DFT results

Q: What does PBEsol give for intergranular diffusion of silicon along the Σ5(210)[001] symmetrical tilt boundary of bcc molybdenum (remark: the same calculation in r2SCAN missed its lab check)?
A: The energy of the substitutional Si above the most stable state of Si there is 0.00 eV, the energy of the pair of substitutional Si and a vacancy on Mo sites above the most stable state of Si there is 1.16 eV and the energy of the Si interstitial or interstitialcy above the most stable state of Si there is 1.65 eV.

Q: What does HSE06 ΔSCF on r2SCAN+rVV10 geometries give for a C atom (in a molecule with no bond to the surface; bonded to 2 H, N and C) of intact adsorbed HNEtMe on amorphous SiO2 with 4.1 OH per nm² (coverage 0.69 per nm²) (remark: its lab check passed, but had no case like this; one small patch, and a learned potential made the glass; the surface is metastable, as it has a lower form; at best metastable, as a reacted form is lower)?
A: The core-level C 1s binding energy (from the vacuum level of the adsorbate-free surface, calibrated to one measured line) is 291.48 eV.

Q: What does rev-vdW-DF2 give for the reaction Sc(CH3C(O)CHC(CH2)O)(acac)* → Sc(acac)* + CH3C(O)CHC(CH2)O* on Sc/Si-terminated ScSi(010) (axes c < a < b) (acac: acetylacetonate) (remark: this method puts whole depositions too far uphill)?
A: The reaction energy (each species adsorbed separately) is 1.77 eV.

Q: What does DD-PBE0 on HSE06 geometries give for substitutional Pb on the Al site (PbAl) in corundum (Al₂O₃) (charge 0, spin 1/2, about C3 symmetry, nucleus: Al with 6 O at 1.83 to 2.01 Å, 3.37 Å from the atom with the most spin, mean of 3 alike)?
A: The quadrupole coupling eQVzz/h of ²⁷Al is -6.22 MHz and the net spin on the atom (in its Voronoi cell) is -0.001 electrons.